crystal	case	functional	remark	transition level above valence band of amorphous InGaZnO4 (+2/+1) [eV]	transition level above valence band of amorphous InGaZnO4 (+1/0) [eV]
near-interface oxygen vacancy in a-SiO$_2$/a-InGaZnO$_4$, structural model 2	within non-crystalline SiO$_2$, 0.4 Å from interface no. 1	r2SCAN	one site in one model; a metastable level in HSE06; includes a wider rearrangement of the stack; the same calculation in HSE06 missed its lab check	0.85	0.63